Simulation summary

We ran rev-vdW-DF2 on orthorhombic germanium monoselenide and found that its density ρ is 5.39 g/cm3 and its decomposition energy (negative if stable) is 9 meV/atom. As measured, GeSe (Pnma) has a density of 5.6 g/cm³.
We ran r²SCAN+rVV10 on Cd₃PCl₃ (P3̄m1, trigonal) and found that its CBM effective mass is 0.28 m_0.
When ZnTl₂GeTe₄ (I4̄2m, tetragonal) is calculated with r²SCAN+rVV10, the mean atomic volume is 30 Å³/atom.
We ran r²SCAN+rVV10, averaged at 300 K on CuNa₂As (Cmcm, orthorhombic) and found that its average effective mass of holes is 0.61 m_0.
When In₂Mg₃P₄ (P3̄m1, trigonal) is calculated with r2SCAN, the net magnetization is 0.0 μB/atom.
We ran r2SCAN on RhPdO₂ delafossite and found that its enthalpy of formation is -0.7 eV atom⁻¹.
We ran r2SCAN on AgLaBaTe₃ (Cmcm, orthorhombic) and found that its density ρ is 6.06 g/cm3, its decomposition energy (negative if stable) is -42 meV/atom and its cohesive energy is 4.18 eV atom⁻¹.
We ran HSE06 on cesium zirconium iodide (Cs₂ZrI₆) (P3̄m1, trigonal) and found that its computed bandgap energy is 2.6 eV.
We ran a calculation of effective masses (r²SCAN on HSE06's structure, without spin-orbit coupling) on Sc₂ZnS₄ thiospinel and found that its average effective mass of holes is 0.80 m_0, its electron density-of-states effective mass is 0.31 m_0, its effective electron mass m_n* in the direction of lowest mass is 0.32 m_0, its heaviest principal electron mass is 0.32 m_0, its splitting between the lowest and next conduction bands at the conduction band minimum is 0.94 eV and its hole density-of-states effective mass is 1.88 m_0.
When TiSrN₂ (P4/nmm, tetragonal) is calculated with r2SCAN, the splitting between the top two valence bands at the VBM is 0.00 eV, the closest approach in energy of the next band to the lowest conduction band in the vicinity of the CBM is 1.65 eV, the minimum VB1–VB2 splitting over states near the VBM is 0.00 eV, the absolute CBM offset between spin channels is 0.00 eV and the energy separation between the VBM and the opposite-spin valence band edge is 0.00 eV.
We ran r2SCAN on Na₃Sm₂B₃O₉ (C2, monoclinic) and found that its K_0 is 100 GPa.
When potassium disulfide (K₂S₂) (Immm, orthorhombic) is calculated with HSE06, the computed smallest direct gap is 2.94 eV.